Simulation summary

DFT (PBEsol) run on Re3Ir (I4/mmm) finished: energy of formation = -0.09 eV per atom
DFT (PBE) run on Mg4SnPbP4 (I-42m) finished: energy of formation = -0.25 eV per atom
r2SCAN meta-GGA run on wurtzite InSb (P63mc) finished: energy of formation = -0.24 eV per atom [experiment: InSb (F-43m): formation enthalpy -30.5 kJ/mol (298.15 K)]
PET-OMAD-S (machine-learned potential) run on Li2AlGaI8 (I-42m) (remark: doubtful: it includes the strain energy of another functional's geometry) finished: energy of formation = -0.71 eV per atom